First-principles data

1. rhombohedral Ni3TiSn2P6O24 in R3: r2SCAN+U formation energy relative to the convex hull 98 meV/atom, D_calc 3.94 g/cm3, formation energy with SOC -2.204 eV per atom